DFT results

Crystal, Symmetry, Theory, ΔEf [eV atom⁻¹]
Si1 Ti3, "Fm-3m, no. 225", LDA, -0.39